DFT results

| Crystal | Space group | Method | Remark | Result |
|---|---|---|---|---|
| YScO2 | R-3m, No. 166 | DFT-PBEsol | - | wavenumber of the lowest-lying optical phonon at the Brillouin zone centre (negative if imaginary) 142.1 cm^-1 |
| MgCdHg2Se4 | Cm | DFT-r2SCAN | - | mh* (harmonic average over directions) 0.130 m0 |
| CaOsRuO6 | P312, No. 149 | TASK | doubtful | calculated energy gap 0.7 eV |
| sodium tetraiodoindate | I-4, No. 82 | DFT-PBEsol | - | formation enthalpy -0.9 eV/atom |